DFT results

AuI(001) on Ge(100) by r²SCAN+rVV10 with HSE06 band edges -> VBO (AuI relative to Ge) -1.28 eV, CBO (AuI relative to Ge) 0.149 eV
BaS(100) on Cs2S(001) by r²SCAN+rVV10 with HSE06 band edges -> VBO (BaS relative to Cs2S) -0.347 eV, CBO (BaS relative to Cs2S) -0.500 eV
Fm-3m KF(100) on I4/mmm Ca4Sb2O(001) by r²SCAN+rVV10 with HSE06 band edges -> VBO (KF relative to Ca4Sb2O) -6.68 eV, CBO (KF relative to Ca4Sb2O) 0.351 eV
I41/a HfGeO4(001) on R-3m MgCN2(01-12) by r²SCAN+rVV10 with HSE06 band edges -> VBO (HfGeO4 relative to MgCN2) -2.13 eV, CBO (HfGeO4 relative to MgCN2) -0.913 eV
MgI2(0001) on GaAs(110), lattice match 3 by r²SCAN+rVV10 with HSE06 band edges -> VBO (MgI2 relative to GaAs) -1.60 eV, CBO (MgI2 relative to GaAs) 1.23 eV
SrN6(011) on CaZn2As2(10-11) by r²SCAN+rVV10 with HSE06 band edges -> VBO (SrN6 relative to CaZn2As2) -3.55 eV, CBO (SrN6 relative to CaZn2As2) 0.147 eV
F-43m SiGe(110) on Fd-3m Si(100), fit 4 by r²SCAN+rVV10 with HSE06 band edges -> VBO (SiGe relative to Si) 0.0458 eV, CBO (SiGe relative to Si) -0.0617 eV; vs measured: the interface of Si with Si0.5Ge0.5: valence band offset = 240 meV (Si0.5Ge0.5's edge is the higher, film, strained, on Si0.75Ge0.25 buffer, error 60 meV, in situ x-ray photoemission), conduction band offset = 30 meV (Si0.5Ge0.5's edge is the higher, film, strained, on unstrained Si (y = 0), error 60 meV, in situ x-ray photoemission)
KPrS2(0001) on hexagonal MoS2(0001) by r²SCAN+rVV10 with HSE06 band edges (remark: 4f levels left out) -> VBO (KPrS2 relative to MoS2) 0.887 eV, CBO (KPrS2 relative to MoS2) 2.52 eV